HSE06 on r2SCAN geometries predicts that a Zn atom (neighbours O at 1.91, 1.92, 2.06 and 2.06 Å; nearest metal Ga at 2.86 Å; 6.32 Å from the defect) at an O vacancy holding one H (charge 0; as H on metal; the missing O was bonded to 2 Ga and 2 Zn; nearest metals Ga at 1.8 Å, Zn at 1.8 Å, Zn at 2.5 Å, Ga at 2.6 Å and Zn at 3.3 Å) in amorphous In-Ga-Zn oxide (In:Ga:Zn = 1:1:4) (remark: a learned potential made the glass; it may ionize in a larger cell; this form is never the stable one in HSE06) has a s-projected atomic spin population (PAW sphere) of 0.003 electrons, a p spin population ρ_p inside the atom's PAW sphere of 0.002 electrons and a d component of the site-projected spin magnetisation (PAW sphere) of 0.000 electrons.

HSE06 on r2SCAN geometries predicts that an H atom (neighbours Zn at 1.56 Å (which has 3 O), Zn at 1.75 Å (2 O); nearest O at 2.81 and 2.85 Å) at an O vacancy holding one H (charge 0; as H on metal; the missing O was bonded to 1 Ga and 3 Zn; nearest metals Zn at 1.5 Å, Zn at 1.9 Å, Zn at 2.3 Å, Ga at 2.5 Å and In at 3.6 Å) in amorphous In-Ga-Zn oxide (In:Ga:Zn = 1:3:6) (remark: a learned potential made the glass; it may ionize in a larger cell; this form is never the stable one in HSE06) has a s-projected atomic spin population (PAW sphere) of 0.014 electrons.

LAK on r2SCAN geometries gives an In atom (neighbours O at 2.01, 2.08, 2.24 and 2.30 Å; nearest metal Ga at 2.82 Å; 2.66 Å from the defect) with the most spin in its sphere at an O vacancy holding one H (charge 0; as H on metal; the missing O was bonded to 1 In and 2 Ga; nearest metals Ga at 2.0 Å, Ga at 2.3 Å, In at 2.4 Å, In at 2.7 Å and In at 3.5 Å) in amorphous indium gallium oxide with an atomic In:Ga ratio of 1:1 (remark: a learned potential made the glass; this form is never the stable one in HSE06) a s-projected atomic spin population (PAW sphere) of 0.095 electrons, a p spin population ρ_p inside the atom's PAW sphere of 0.084 electrons and a d component of the site-projected spin magnetisation (PAW sphere) of 0.009 electrons.

LAK on r2SCAN geometries predicts that a Ga atom (neighbours O at 1.79, 1.89 and 1.91 Å; nearest metal Zn at 2.69 Å; 1.82 Å from the defect) with the most spin in its sphere at an O vacancy holding one H (charge 0; as H on metal; the missing O was bonded to 1 In, 1 Ga and 2 Zn; nearest metals Ga at 1.8 Å, Zn at 1.9 Å, Zn at 2.2 Å, In at 2.4 Å and Zn at 3.4 Å) in a-InGaZnO4 (cooling rate 270 K/ps) (remark: a learned potential made the glass; it may ionize in a larger cell; this form is never the stable one in HSE06) has a s-projected atomic spin population (PAW sphere) of 0.069 electrons, a p spin population ρ_p inside the atom's PAW sphere of 0.072 electrons and a d component of the site-projected spin magnetisation (PAW sphere) of 0.010 electrons.

r2SCAN meta-GGA gives a Ga atom (neighbours O at 1.81, 1.88 and 2.11 Å; H at 1.63 Å; nearest metal Ga at 2.63 Å; 1.62 Å from the defect) at an O vacancy holding one H (charge 0; as H on metal; the missing O was bonded to 3 Ga; nearest metals Ga at 1.6 Å, Ga at 1.9 Å, Ga at 2.3 Å, In at 3.3 Å and In at 3.7 Å) in amorphous indium gallium oxide with an atomic In:Ga ratio of 1:2 (remark: a learned potential made the glass; it may ionize in a larger cell; this form is never the stable one in HSE06) a s-projected atomic spin population (PAW sphere) of 0.013 electrons, a p spin population ρ_p inside the atom's PAW sphere of 0.036 electrons and a d component of the site-projected spin magnetisation (PAW sphere) of 0.017 electrons.

r2SCAN meta-GGA gives an H atom (neighbours Zn at 1.65 Å (which has 3 O), In at 1.88 Å (5 O); nearest O at 2.44 and 2.66 Å) at an O vacancy with one H 2.7 Å away (charge 0; as H on metal; the missing O was bonded to 1 In and 3 Zn; the metals nearest to the vacant site are Zn at 1.9 Å, Zn at 2.0 Å, In at 2.2 Å, Zn at 2.2 Å and Zn at 3.1 Å) in amorphous In-Ga-Zn-O (In:Ga:Zn = 5:1:6) (remark: a learned potential made the glass; it may ionize in a larger cell; this form is never the stable one in HSE06) a s-projected atomic spin population (PAW sphere) of 0.007 electrons.

HSE06 on r2SCAN geometries gives an O atom (neighbours Ga at 1.91 Å (which has 3 O), In at 2.10 Å (5 O), In at 2.14 Å (6 O); 2.6 Å from the defect) at an O vacancy with one H 2.2 Å away (charge 0; as H on metal; the missing O was bonded to 3 Ga; the metals nearest to the vacant site are Ga at 1.6 Å, Ga at 1.7 Å, Ga at 2.4 Å, Ga at 3.7 Å and Ga at 3.7 Å) in amorphous In-Ga-Zn-O (In:Ga:Zn = 1:4:1) (remark: a learned potential made the glass; this form is never the stable one in HSE06) a s-projected atomic spin population (PAW sphere) of 0.000 electrons and a p spin population ρ_p inside the atom's PAW sphere of 0.016 electrons.

LAK on r2SCAN geometries predicts that an O atom (neighbours Ga at 1.87 Å (which has 3 O), Ga at 1.88 Å (4 O), Zn at 1.90 Å (3 O); 2.89 Å from the defect) at an O vacancy holding one H (charge 0; as H on metal; the missing O was bonded to 2 Ga and 2 Zn; nearest metals Zn at 1.8 Å, Ga at 2.1 Å, Zn at 2.6 Å, Ga at 2.8 Å and Zn at 3.1 Å) in amorphous gallium zinc oxide with an atomic Ga:Zn ratio of 1:1 (remark: a learned potential made the glass; it may ionize in a larger cell; this form is never the stable one in HSE06) has a s-projected atomic spin population (PAW sphere) of 0.015 electrons and a p spin population ρ_p inside the atom's PAW sphere of 0.031 electrons.

LAK on r2SCAN geometries predicts that a Ga atom (neighbours O at 1.83, 1.90 and 1.94 Å; nearest metal In at 2.66 Å; 3.15 Å from the defect) with the most spin in its sphere at an O vacancy holding one H (charge 0; as H on metal; the missing O was bonded to 3 In; nearest metals In at 1.9 Å, In at 2.3 Å, In at 2.8 Å, In at 3.1 Å and Ga at 3.1 Å) in amorphous In-Ga-Zn-O (In:Ga:Zn = 4:1:1) (remark: a learned potential made the glass; the structure isn't a minimum in HSE06; this form is never the stable one in HSE06) has a s-projected atomic spin population (PAW sphere) of 0.056 electrons, a p spin population ρ_p inside the atom's PAW sphere of 0.074 electrons and a d component of the site-projected spin magnetisation (PAW sphere) of 0.024 electrons.

HSE06 on r2SCAN geometries predicts that an O atom (neighbours Ga at 1.85 Å (which has 4 O), Ga at 1.90 Å (3 O), Zn at 1.91 Å (3 O); 2.63 Å from the defect) at an O vacancy with one H 3.4 Å away (charge 0; as H on metal; the missing O was bonded to 1 Ga and 3 Zn; the metals nearest to the vacant site are Zn at 1.7 Å, Ga at 1.8 Å, Zn at 2.0 Å, In at 3.2 Å and Ga at 3.5 Å) in amorphous In-Ga-Zn-O (In:Ga:Zn = 3:2:1) (remark: a learned potential made the glass; this form is never the stable one in HSE06) has a s-projected atomic spin population (PAW sphere) of 0.005 electrons and a p spin population ρ_p inside the atom's PAW sphere of 0.057 electrons.

LAK on r2SCAN geometries predicts that an O atom (neighbours Ga at 1.83 Å (which has 3 O), Ga at 1.88 Å (4 O), Ga at 2.00 Å (5 O); 2.79 Å from the defect) at an O vacancy (charge +1; the missing O was bonded to 3 Ga; nearest metals Ga at 1.8 Å, Ga at 1.9 Å, Ga at 2.2 Å, Zn at 2.8 Å and Ga at 3.5 Å) in amorphous In-Ga-Zn oxide (In:Ga:Zn = 1:2:1) (remark: a learned potential made the glass; this form is never the stable one in HSE06) has a s-projected atomic spin population (PAW sphere) of 0.006 electrons and a p spin population ρ_p inside the atom's PAW sphere of 0.061 electrons.

r2SCAN meta-GGA predicts that an H atom (neighbours Zn at 1.63 Å (which has 3 O), Zn at 1.82 Å (3 O); nearest O at 2.77 and 2.79 Å) at an O vacancy holding one H (charge 0; as H on metal; the missing O was bonded to 1 In and 2 Zn; nearest metals Zn at 1.7 Å, Zn at 2.0 Å, In at 2.3 Å, Zn at 3.0 Å and Zn at 3.1 Å) in amorphous In-Ga-Zn oxide (In:Ga:Zn = 1:1:2) (remark: a learned potential made the glass; this form is never the stable one in HSE06) has a s-projected atomic spin population (PAW sphere) of 0.010 electrons.

LAK on r2SCAN geometries predicts that an O atom (neighbours In at 2.07 Å (which has 5 O), In at 2.11 Å (6 O), In at 2.11 Å (4 O); 3.25 Å from the defect) at an O vacancy holding one H (charge 0; as H on metal; the missing O was bonded to 3 In; nearest metals In at 2.0 Å, In at 2.0 Å, In at 2.3 Å, Zn at 2.8 Å and Zn at 3.0 Å) in amorphous In-Ga-Zn oxide (In:Ga:Zn = 4:2:3) (remark: a learned potential made the glass; it may ionize in a larger cell; this form is never the stable one in HSE06) has a s-projected atomic spin population (PAW sphere) of 0.006 electrons and a p spin population ρ_p inside the atom's PAW sphere of 0.043 electrons.

r2SCAN meta-GGA predicts that a Zn atom (neighbours O at 1.97, 1.97, 2.01 and 2.10 Å; nearest metal Ga at 3.11 Å; 3.7 Å from the defect) at an O vacancy with one H 3.9 Å away (charge 0; as H on metal; the missing O was bonded to 2 Ga and 1 Zn; the metals nearest to the vacant site are Zn at 1.4 Å, Ga at 1.9 Å, Ga at 2.3 Å, Zn at 3.1 Å and Zn at 3.7 Å) in amorphous In-Ga-Zn-O (In:Ga:Zn = 1:3:2) (remark: a learned potential made the glass; this form is never the stable one in HSE06) has a s-projected atomic spin population (PAW sphere) of 0.003 electrons, a p spin population ρ_p inside the atom's PAW sphere of 0.004 electrons and a d component of the site-projected spin magnetisation (PAW sphere) of 0.003 electrons.

HSE06 on r2SCAN geometries predicts that an H atom (neighbours In at 1.85 Å (which has 4 O); nearest O at 2.59 and 2.70 Å) at an O vacancy with one H 2.3 Å away (charge 0; as H on metal; the missing O was bonded to 3 In and 1 Zn; the metals nearest to the vacant site are In at 1.9 Å, In at 2.0 Å, In at 2.7 Å, Zn at 2.7 Å and In at 3.4 Å) in amorphous In-Ga-Zn-O (In:Ga:Zn = 5:1:3) (remark: a learned potential made the glass; the structure isn't a minimum in HSE06; this form is never the stable one in HSE06) has a s-projected atomic spin population (PAW sphere) of 0.020 electrons.

r2SCAN meta-GGA gives an O atom (neighbours Zn at 1.96 Å (which has 4 O), Zn at 1.98 Å (4 O), Zn at 2.01 Å (5 O), In at 2.12 Å (4 O); 3.17 Å from the defect) at an O vacancy with one H 2.0 Å away (charge 0; as H on metal; the missing O was bonded to 2 In and 2 Zn; the metals nearest to the vacant site are Zn at 1.9 Å, In at 2.0 Å, In at 2.2 Å, Zn at 3.0 Å and Zn at 3.3 Å) in amorphous In-Zn oxide (In:Zn = 1:2) (remark: a learned potential made the glass; it may ionize in a larger cell; this form is never the stable one in HSE06) a s-projected atomic spin population (PAW sphere) of 0.005 electrons and a p spin population ρ_p inside the atom's PAW sphere of 0.046 electrons.

LAK on r2SCAN geometries predicts that a Zn atom (neighbours O at 1.89, 1.93 and 1.96 Å; nearest metal Zn at 2.90 Å; 2.07 Å from the defect) at an O vacancy (charge +1; the missing O was bonded to 2 Ga and 1 Zn; nearest metals Ga at 1.7 Å, Ga at 1.7 Å, Zn at 2.1 Å, Zn at 3.6 Å and Zn at 3.8 Å) in amorphous gallium zinc oxide with an atomic Ga:Zn ratio of 2:1 (remark: a learned potential made the glass; this form is never the stable one in HSE06) has a s-projected atomic spin population (PAW sphere) of -0.002 electrons, a p spin population ρ_p inside the atom's PAW sphere of 0.007 electrons and a d component of the site-projected spin magnetisation (PAW sphere) of 0.014 electrons.

r2SCAN meta-GGA gives an O atom (neighbours Ga at 1.79 Å (which has 3 O), Ga at 2.02 Å (5 O), Ga at 2.16 Å (5 O); 3.0 Å from the defect) at an O vacancy (charge +1; the missing O was bonded to 3 Ga; nearest metals Ga at 1.5 Å, Ga at 1.7 Å, Ga at 3.0 Å, Ga at 3.2 Å and Ga at 3.6 Å) in amorphous Ga-Zn oxide (Ga:Zn = 5:1) (remark: a learned potential made the glass; this form is never the stable one in HSE06) a s-projected atomic spin population (PAW sphere) of 0.003 electrons and a p spin population ρ_p inside the atom's PAW sphere of 0.074 electrons.

LAK on r2SCAN geometries gives a Ga atom (neighbours O at 1.80, 1.82, 1.85 and 1.92 Å; nearest metal Ga at 2.93 Å; 2.25 Å from the defect) at an O vacancy with one H 2.1 Å away (charge 0; as H on metal; the missing O was bonded to 3 Ga; the metals nearest to the vacant site are Ga at 1.1 Å, Ga at 1.8 Å, Ga at 3.0 Å, Ga at 3.5 Å and Ga at 3.7 Å) in amorphous Ga2O3 (remark: a learned potential made the glass; this form is never the stable one in HSE06) a s-projected atomic spin population (PAW sphere) of -0.001 electrons, a p spin population ρ_p inside the atom's PAW sphere of -0.001 electrons and a d component of the site-projected spin magnetisation (PAW sphere) of 0.002 electrons.

LAK on r2SCAN geometries gives an In atom (neighbours O at 2.10, 2.11, 2.21, 2.25 and 2.35 Å; nearest metal Zn at 3.09 Å; 2.03 Å from the defect) at an O vacancy with one H 3.6 Å away (charge 0; as H on metal; the missing O was bonded to 3 In; the metals nearest to the vacant site are In at 2.0 Å, In at 2.0 Å, In at 2.7 Å, In at 3.4 Å and In at 3.5 Å) in amorphous indium zinc oxide with an atomic In:Zn ratio of 2:1 (remark: a learned potential made the glass; it may ionize in a larger cell; this form is never the stable one in HSE06) a s-projected atomic spin population (PAW sphere) of 0.023 electrons, a p spin population ρ_p inside the atom's PAW sphere of 0.021 electrons and a d component of the site-projected spin magnetisation (PAW sphere) of 0.007 electrons.